Calculated properties

At the LAK level, cesium yttrium sulfide (CsYS2) (R-3m) shows an electron effective mass m* of 0.50 m0.
According to r2SCAN+rVV10, HfTiVTe6 (P3m1) has a net spin moment of 0.14 μB per atom.
At the PET-OMat-S (machine-learned potential) level, BaInCuTe2Se (Cmc21) shows an enthalpy of formation of -0.74 eV/atom.
According to rVV10, Mo2 S5 Ta2 Te3 (P3m1) has an enthalpy of formation of -0.71 eV/atom.
Experiment gives unstrained Ir (Fm-3m) a density of 22420 kg/m³ (at STP). According to r²SCAN, Ir (biaxial ε∥ = +3%, (110) plane) has a D_calc of 21.37 g/cc, a mean NN distance of 2.683 Å, a shortest Ir–neighbor distance in the first coordination shell of 2.683 Å, a maximum distance from Ir to its first-shell neighbors of 2.806 Å and an ε⊥ (normal to the (110) plane) of -1.502 %.
According to PBEsol, intermetallic La2Fe2Ag (Cmmm) has an average DOS within approximately ±0.2 eV of the Fermi level of 0.885 states/eV per atom, a spin polarization ratio near the Fermi energy of -21.25 % and a largest local spin magnetic moment μ_spin of 0.917 μ_B.
According to LDA, intermetallic CoAg2Cu2 (I4/mmm) has an enthalpy of formation of 0.17 eV/atom.
According to PBEsol+SOC, intermetallic Co4Ga (I4/m) (↑↓↑↓ spin stacking of (001) planes) has a net spin moment of 0.00 μB per atom.